amorphous InGaZnO4 (cooled at 3 K/ps), O atom (bonded to 1 Ga and 3 Zn; 3.48 Å from the defect) at interstitial H (charge +1; as a hydroxyl; nearest metals Ga at 2.3 Å, Zn at 2.4 Å, Zn at 2.5 Å, Ga at 2.6 Å and Zn at 3.2 Å); r2SCAN (remark: such values missed their lab check; a learned potential made the glass; the sign means little, as η is near 1); electric quadrupole coupling constant C_Q of the O-17 nucleus 1.46 MHz; quadrupolar asymmetry 0.93